First-principles data

SnO2 glass, silver interstitial defect (Ag_{i}) / hybrid DFT (HSE06) (remark: this method missed its lab check; a learned potential made the glass; often inside a band) / SD of vertical charge transition level from E_VBM across defect sites (q: +2 → +3) 0.18 eV
TiO2 glass, palladium-on-titanium substitution (Pd_{Ti}) / hybrid DFT (HSE06) (remark: this method missed its lab check; a learned potential made the glass) / SD of vertical charge transition level from E_VBM across defect sites (q: -4 → -3) 0.57 eV
amorphous HfO2, interstitial Co / hybrid DFT (HSE06) (remark: this method missed its lab check; a learned potential made the glass; only 2 of 5 sites gave a value) / SD of vertical charge transition level from E_VBM across defect sites (q: +4 → +3) 1.86 eV
HfSiO4 glass, silver interstitial defect (Ag_{i}) / hybrid DFT (HSE06) (remark: this method missed its lab check; a learned potential made the glass) / SD of vertical charge transition level from E_VBM across defect sites (q: 0 → +1) 0.78 eV / SD of vertical charge transition level from E_VBM across defect sites (q: 0 → -1) 0.32 eV / SD of vertical charge transition level from E_VBM across defect sites (q: -1 → 0) 0.86 eV